First-principles data

cubic gallium phosphide, (001)-plane biaxial strain: -2% by PBE -> lowest optical phonon frequency at Γ (imaginary shown as negative) 353.5 cm-1, ε_∞ (isotropic average) 10.47, directionally averaged long-wavelength refractive index 3.237; vs measured: unstrained GaP (F-43m): electronic permittivity = 9.07, refractive index = 3.31 (typical value)
SrCaO2 (No. 166) by LDA -> lowest optical phonon frequency at Γ (imaginary shown as negative) 146.4 cm-1, ε_∞ (isotropic average) 3.915, directionally averaged long-wavelength refractive index 1.979, optical anisotropy Δn (n_e − n_o) 0.002
zinc-blende BP (F-43m), +3% biaxial strain in the (001) plane by PBE -> lowest optical phonon frequency at Γ (imaginary shown as negative) 760.1 cm-1
Li3As (lithium arsenide) (No. 225) by LDA -> lowest optical phonon frequency at Γ (imaginary shown as negative) 196.1 cm-1